First-principles data

formula	space group	theory	formation energy [eV per atom]
AuAsTe	C2/m	r²SCAN+rVV10	0.1
Ru5Si3	Pbam, no. 55	r2SCAN meta-GGA	-0.5
Sc2CuAu	P4/mmm, no. 123	r²SCAN+rVV10	-0.6
Ba24Hf5WO36	P-3, no. 147	r2SCAN meta-GGA	-3.0